unmodified HfO$_2$(-111) in the monoclinic phase, ordered monolayer of the thiol C6H5F9S (R-SH → RS* + H*, R = 1H,1H,2H,2H-perfluorohexyl, H* on a surface anion), areal density 2.29 nm⁻², 1-molecule supercell
functional: r2SCAN+rVV10 on rev-vdW-DF2 geometries
remark: not checked against measurements
per-molecule reaction energy ΔE$_r$ (from the uncoated surface and gaseous reactant, ΔE$_r$ < 0 favorable): -2.35 eV

adsorbate-free α-Al$_2$O$_3$(0001), ordered monolayer of the phosphonic acid C8H19O3P (R-PO(OH)2 → RPO3H* + H*, R = octyl, H* on a surface anion), areal density 5.11 nm⁻², 1-molecule supercell
functional: optB88-vdW on rev-vdW-DF2 geometries
remark: not checked against measurements; protons moved, so the layer isn't quite the equation's product; includes a rearrangement of the surface
per-molecule reaction energy ΔE$_r$ (from the uncoated surface and gaseous reactant, ΔE$_r$ < 0 favorable): -4.42 eV

unmodified copper (111), ordered monolayer of the thiol C10H5F17S (R-SH → RS* + ½ H2, R = 1H,1H,2H,2H-perfluorodecyl), areal density 2.6 nm⁻², 1-molecule supercell
functional: optB88-vdW on rev-vdW-DF2 geometries
remark: not checked against measurements; without the metal adatoms that real thiolates bind
per-molecule reaction energy ΔE$_r$ (from the uncoated surface and gaseous reactant, ΔE$_r$ < 0 favorable): -1.93 eV

unmodified molybdenum (110), ordered monolayer of the alkyne C14H26 (R-C≡CH → RCC* + ½ H2, R = dodecyl), areal density 4.77 nm⁻², 1-molecule supercell
functional: r2SCAN+rVV10 on rev-vdW-DF2 geometries
remark: not checked against measurements
per-molecule reaction energy ΔE$_r$ (from the uncoated surface and gaseous reactant, ΔE$_r$ < 0 favorable): -4.57 eV
work function of the bare surface: 4.76 eV

unmodified silver (111), ordered monolayer of the phosphonic acid C4H11O3P (R-PO(OH)2 → RPO3H* + ½ H2, R = butyl), areal density 3.97 nm⁻², 2-molecule supercell
functional: rev-vdW-DF2
remark: not checked against measurements
per-molecule reaction energy ΔE$_r$ (from the uncoated surface and gaseous reactant, ΔE$_r$ < 0 favorable): -1.39 eV
grafting energy per unit area from the vapour onto the ungrafted surface (negative = favourable): -5.5 eV/nm²
work function of the bare surface: 4.80 eV

unmodified tungsten (110), ordered monolayer of the alcohol C18H38O (R-OH → RO* + ½ H2, R = octadecyl), areal density 4.72 nm⁻², 1-molecule supercell
functional: rev-vdW-DF2
remark: not checked against measurements
per-molecule reaction energy ΔE$_r$ (from the uncoated surface and gaseous reactant, ΔE$_r$ < 0 favorable): -2.97 eV
grafting energy per unit area from the vapour onto the ungrafted surface (negative = favourable): -14.0 eV/nm²
work function of the bare surface: 5.06 eV

bare Co(0001), ordered monolayer of the thiol C8H18S (R-SH → RS* + ½ H2, R = octyl), 5.44 molecules per nm², 2 per cell
functional: rev-vdW-DF2
remark: not checked against measurements
per-molecule reaction energy ΔE$_r$ (from the uncoated surface and gaseous reactant, ΔE$_r$ < 0 favorable): -2.33 eV
grafting energy per unit area from the vapour onto the ungrafted surface (negative = favourable): -12.7 eV/nm²
work function of the bare surface: 5.23 eV

unmodified ruthenium (0001), ordered monolayer of the amine C4H11N (R-NH2 → RNH2*, R = butyl), areal density 4.54 nm⁻², 2-molecule supercell
functional: optB88-vdW on rev-vdW-DF2 geometries
remark: not checked against measurements
per-molecule reaction energy ΔE$_r$ (from the uncoated surface and gaseous reactant, ΔE$_r$ < 0 favorable): -1.39 eV

bare rutile TiO2(110), ordered monolayer of the phosphonic acid C8H19O3P (R-PO(OH)2 → RPO3H* + H*, R = octyl, H* on a surface anion), areal density 2.61 nm⁻², 1-molecule supercell
functional: rev-vdW-DF2
remark: not checked against measurements; sensitive to the slab's thickness
per-molecule reaction energy ΔE$_r$ (from the uncoated surface and gaseous reactant, ΔE$_r$ < 0 favorable): -3.14 eV
grafting energy per unit area from the vapour onto the ungrafted surface (negative = favourable): -8.2 eV/nm²

unmodified WO$_3$(001) in the monoclinic phase, ordered monolayer of the thiol C12H10S (R-SH → RS* + H*, R = biphenyl-4-yl, H* on a surface anion), areal density 1.84 nm⁻², 1-molecule supercell
functional: BEEF-vdW on rev-vdW-DF2 geometries
remark: not checked against measurements; protons moved, so the layer isn't quite the equation's product
per-molecule reaction energy ΔE$_r$ (from the uncoated surface and gaseous reactant, ΔE$_r$ < 0 favorable): -0.85 eV

bare Cu2O(111), ordered monolayer of the amine C10H6F17N (R-NH2 → RNH2*, R = 1H,1H,2H,2H-perfluorodecyl), 2.15 molecules per nm², 2 per cell
functional: optB88-vdW on rev-vdW-DF2 geometries
remark: not checked against measurements; a non-stoichiometric surface may be more stable; includes a rearrangement of the surface
per-molecule reaction energy ΔE$_r$ (from the uncoated surface and gaseous reactant, ΔE$_r$ < 0 favorable): -2.81 eV

unmodified gold (111), ordered monolayer of the phosphonic acid C12H27O3P (R-PO(OH)2 → RPO3* + H2, R = dodecyl), areal density 3.43 nm⁻², 1-molecule supercell
functional: r2SCAN+rVV10 on rev-vdW-DF2 geometries
remark: not checked against measurements; without the herringbone reconstruction
per-molecule reaction energy ΔE$_r$ (from the uncoated surface and gaseous reactant, ΔE$_r$ < 0 favorable): 0.28 eV
work function of the bare surface: 5.28 eV

clean TiN(100), ordered monolayer of the thiol C10H5F17S (R-SH → RS* + ½ H2, R = 1H,1H,2H,2H-perfluorodecyl), areal density 3.2 nm⁻², 2-molecule supercell
functional: rev-vdW-DF2
remark: not checked against measurements
per-molecule reaction energy ΔE$_r$ (from the uncoated surface and gaseous reactant, ΔE$_r$ < 0 favorable): -1.90 eV
grafting energy per unit area from the vapour onto the ungrafted surface (negative = favourable): -6.1 eV/nm²
work function of the bare surface: 3.18 eV

α-quartz SiO2(0001) with 9.7 geminal silanols per nm², ordered monolayer of the aminosilane C8H21NSi (O-H* + R-SiMe2(NMe2) → O-SiMe2R* + HNMe2, R = butyl), 3.25 molecules per nm², 2 per cell
functional: optB88-vdW on rev-vdW-DF2 geometries
remark: not checked against measurements
per-molecule reaction energy ΔE$_r$ (from the uncoated surface and gaseous reactant, ΔE$_r$ < 0 favorable): -0.72 eV